DFT results

Ti2NP in R3m, on the lattice of Ti2NAs
functional: DFT-r2SCAN
density of electronic states g(E) within roughly 0.2 eV on either side of the Fermi level: 0.149 states/eV per atom
directionally averaged bare plasma frequency: 1.854 eV
intraband plasma energy for polarisation parallel to the basal plane: 1.894 eV
intraband plasma energy for polarisation parallel to the c axis: 1.772 eV
direction-averaged ρλ: 56.05 10⁻¹⁶ Ω m²
product of resistivity and electron mean free path in the ab plane: 54.24 10⁻¹⁶ Ω m²

Mg3TiAg4 in P4/mmm
functional: DFT-HSE06
density of electronic states g(E) within roughly 0.2 eV on either side of the Fermi level: 0.458 states/eV per atom
shear modulus (VRH average): 33.57 GPa
VRH Young's modulus: 87.65 GPa
elastic tensor component C11: 139.6 GPa
elastic tensor component C12: 24.62 GPa
elastic tensor component C13: 63.21 GPa